Simulation summary

compound & space group & system & theory & result \\
\hline
orthorhombic ordered Ge$_{0.6}$Si$_{0.4}$ & No. 44 & tin incorporated on the silicon sublattice (site 2 of 4), 1 out of 20 & DFT-r2SCAN & length of lattice vector a 3.955 Å; b-axis length 3.957 Å; cell parameter along the c axis 27.97 Å; average of the 4 shortest interatomic distances from the doping site 2.584 Å; volume change per atom 1.219 % \\
tetragonal Mg-Hf-Ni compound Mg$_{3}$HfNi$_{4}$ & No. 123 & - & DFT-r2SCAN & length of lattice vector a 3.112 Å; cell parameter along the c axis 11.94 Å \\
tetragonal Zr-Fe-Ni compound Zr$_{2}$FeNi$_{9}$ & No. 123 & - & DFT-r2SCAN & length of lattice vector a 3.669 Å; cell parameter along the c axis 10.85 Å \\
RuCoAl2 & P4mm & Fe substituting for Co (site 3 of 3), 1 in 12 & DFT-r2SCAN & length of lattice vector a 2.912 Å; cell parameter along the c axis 17.47 Å; average of the 8 shortest interatomic distances from the doping site 2.482 Å; volume change per atom 0.009 % \\
trigonal ordered HgSe$_{0.5}$Te$_{0.5}$ & No. 156 & phosphorus incorporated on the tellurium sublattice (site 1 of 3), 1 out of 9 & DFT-r2SCAN & length of lattice vector a 4.480 Å; cell parameter along the c axis 22.00 Å; average of the 4 shortest interatomic distances from the doping site 2.459 Å; volume change per atom -2.208 % \\
CaNb3O8 & P1 & - & DFT-r2SCAN & length of lattice vector a 3.899 Å; b-axis length 6.891 Å; cell parameter along the c axis 6.948 Å \\
In2Ga3AlSb6 & Pm & Mg substituting for Al, 1 in 4 & DFT-r2SCAN & length of lattice vector a 7.702 Å; b-axis length 4.444 Å; cell parameter along the c axis 10.90 Å; average of the 4 shortest interatomic distances from the doping site 2.758 Å; volume change per atom 0.514 % \\
Ru-Rh-Ni-Al compound Ru$_{2}$Rh$_{2}$NiAl$_{5}$ & - & (110) film, ~8 Å thick & DFT-PBEsol & length of lattice vector a 4.202 Å; b-axis length 14.59 Å; average nearest-neighbor distance ⟨d$_{NN}$⟩ 2.505 Å; vertical height h between the lowest and highest atoms 6.344 Å \\